1. ordered In0.25Ga0.75Se0.5S0.5 (P3m1, No. 156): PET-OMAD-S+D3(BJ) (machine-learned potential) elastic constant C44 12.75 GPa, Poisson's ratio (Hill average) 0.264
2. yttrium scandium indium nitride YSc2InN4 (I4/mmm, No. 139): GGA-PBE volume 12.8 Å³/atom
3. potassium copper gallium chloride K2CuGaCl6 (Fm-3m, No. 225), at 3 GPa: GGA-PBEsol volume 21.3 Å³/atom
4. TaSi4C5 (P3m1, No. 156): PET-OMat-S (machine-learned potential) (remark: without LO-TO splitting) highest zone-center phonon frequency 842 cm-1
5. ordered Si0.125Ge0.875 (Amm2, No. 38), [100], [010] shear strain component = +1.2%: DFT-LDA energy relative to the unstrained cell 0.420 meV/atom, shear stress 0.522 GPa
6. Cu2NF (P-4m2), +2.4% uniaxial strain along [110]: GGA-PBE volume 12.1 Å³/atom
7. Si2CGe (I-42d, No. 122): r²SCAN lattice constant a 4.971 Å, lattice constant c 9.643 Å, density 3.925 g/cm³, mean distance to the nearest neighbour 2.049 Å, shortest distance from C to its first shell of neighbours 1.949 Å, longest distance from C to its first shell of neighbours 1.949 Å
8. MnFePd3Ni3 intermetallic (Pmmm, No. 47), +0.8% strain applied along the [010] axis: r²SCAN lattice constant a 3.673 Å, lattice constant b 3.767 Å, lattice constant c 7.470 Å, density 9.737 g/cm³, mean distance to the nearest neighbour 2.556 Å, shortest distance from Mn to its first shell of neighbours 2.631 Å
9. tetragonal SrC2 (I4/mmm): GGA-PBEsol lowest optical phonon at the zone centre (negative if imaginary) 194.8 cm⁻¹, mean electronic relative permittivity 3.721, long-wavelength refractive index (mean over directions) 1.929, birefringence (extraordinary less ordinary index) 0.200
10. cesium strontium gallium hydride CsSrGa4H4 (P2/m, No. 10): PET-OMat-S (machine-learned potential) bulk modulus 30 GPa
11. tantalum chromium nitride TaCrN2 (P-3m1, No. 164): r²SCAN calculated band gap 0.00 eV
12. hafnium tungsten carbide HfWC2 (R-3m, No. 166): DFT-LDA density of states within about 0.2 eV of the Fermi level 0.275 states/eV per atom, mean Fermi velocity 6.212 10⁵ m/s
13. Zr5FeSn3 intermetallic (P63/mcm, No. 193): GGA-PBE volume 21.3 Å³/atom
14. lead hafnium tin oxide Pb2HfSnO6 (P4/mmm, No. 123): GGA-PBEsol formation energy -2.05 eV/atom
15. sodium manganese cobalt arsenide Na2MnCoAs2 (P-4m2, No. 115), (110) plane strained biaxially by -1.6%: GGA-PBEsol (remark: doubtful) strain normal to the (110) plane 0.638 %
16. Sr2MgGe2O7 (P-421m): HSE06@PBE calculated smallest direct gap 5.559 eV